Calculated properties

Formula & Symmetry & Case & Method & Remark & Q (V_C mechanism, equilibrium, Ta-rich, from the most stable site) [eV] & Equilibrium activation energy Q for diffusion via C vacancies in the C-rich limit, measured from its lowest-energy site [eV] \\
\hline
tantalum(IV) carbide & #225 & Zn solute, rich limits set by the pure elements or spontaneous vacancies, ignoring other compounds & DFT-r2SCAN & this method missed its lab check & 4.09 & 5.98 \\